Computed values

| Crystal | Space group | Method | Result |
|---|---|---|---|
| CdK2GeSe4 | I-4 | DFT (r2SCAN) | V/N 30.8 Å³ per atom |
| Au4La | I4/mmm | r2SCAN+SOC | E_form -0.63 eV/atom |